Calculated properties

Calculations on La at the Al position neighboring the O vacancy (LaAl–VO) in α-Al₂O₃ (charge -1, spin 1/2, about C1 symmetry, nucleus: O with 4 Al at 1.86 to 2.06 Å, 2.9 Å from the atom with the most spin) with hybrid DFT (HSE06) yield a principal component of A(¹⁷O) with the smallest absolute value of -21.7 MHz, an oxygen-17 hyperfine interaction tensor eigenvalue with the middle absolute value of -22.1 MHz, a largest-magnitude principal value of the ¹⁷O hyperfine tensor of -30.7 MHz and a core-polarization contribution to the ¹⁷O isotropic hyperfine coupling constant of 1.61 MHz.

Calculations on Nb at the Hf position neighboring S at the O position (NbHf–SO) in m-HfO₂ (charge 0, spin 1/2, on the O site with 3 Hf at a mean 2.08 Å, about C1 symmetry, nucleus: O with 2 Hf at 2.07 to 2.08 Å and 1 Nb at 2.09 Å, 2.09 Å from the atom with the most spin) with hybrid DFT (HSE06) yield a principal component of A(¹⁷O) with the smallest absolute value of -5.97 MHz, an oxygen-17 hyperfine interaction tensor eigenvalue with the middle absolute value of 6.05 MHz, a largest-magnitude principal value of the ¹⁷O hyperfine tensor of 7.40 MHz and a core-polarization contribution to the ¹⁷O isotropic hyperfine coupling constant of 1.76 MHz.

Calculations on Sc on Hf's site next to a vacancy of O in HfZrO4 in Pc (polar orthorhombic phase, Hf and Zr in alternate (001) planes, charge 0, spin 1/2, on the O site with 2 Hf and 1 Zr at a mean 2.11 Å, about C1 symmetry, nucleus: O with 2 Zr at 2.05 to 2.16 Å and 1 Hf at 2.10 Å, 4.84 Å from the atom with the most spin) with hybrid DFT (HSE06) yield a principal component of A(¹⁷O) with the smallest absolute value of -5.86 MHz, an oxygen-17 hyperfine interaction tensor eigenvalue with the middle absolute value of -5.96 MHz, a largest-magnitude principal value of the ¹⁷O hyperfine tensor of -14.7 MHz and a core-polarization contribution to the ¹⁷O isotropic hyperfine coupling constant of 2.12 MHz.

Calculations on Al at the Zr position neighboring Cl at the O position (AlZr–ClO) in monoclinic ZrO₂ in P2₁/c (charge +1, spin 1/2, on the O site with 3 Zr at a mean 2.09 Å, about C1 symmetry, nucleus: O with 3 Zr at 2.06 to 2.17 Å, 2.65 Å from the atom with the most spin) with hybrid DFT (HSE06) (remark: this charge is never the stable one) yield a principal component of A(¹⁷O) with the smallest absolute value of 1.33 MHz, an oxygen-17 hyperfine interaction tensor eigenvalue with the middle absolute value of 1.59 MHz, a largest-magnitude principal value of the ¹⁷O hyperfine tensor of -32.0 MHz and a core-polarization contribution to the ¹⁷O isotropic hyperfine coupling constant of 9.34 MHz.